{"formula": "Mg at the Σ7 (0001) twist GB in hcp Ru", "case": "most stable site, solute coverage of 1 atom per 1.33 nm²", "xc": "r2SCAN meta-GGA", "shortest Mg-Ru distance from the solute [Å]": 2.61, "Bader charge of the Mg solute [e]": 1.59, "V_Voronoi of the Mg solute [Å^3]": 14.7}